Simulation summary

Crystal; Symmetry; Theory; Maximum plasma frequency [eV]; Ratio of the largest to the intermediate principal plasma frequency
K3Pd4Bi4; Pm, monoclinic; r2SCAN+rVV10; 3.18; 1.9
LiZr3SbTe3; P2_1/m, monoclinic; r2SCAN+rVV10; 1.42; 1.1